At the WC level, the (10-11) surface of lonsdaleite (C) (#194) (8.7-Å-thick slab passivated with hydrogen) (remark: doubtful: it includes the strain energy of another functional's geometry) shows a surface energy referenced to the bulk and molecular H<sub>2</sub> of -0.937 J m⁻².

According to GGA-PBE, the (100) surface of HfTiO4 (Pmn21) (5.8 Å film) has an electron affinity χ of 3.44 eV.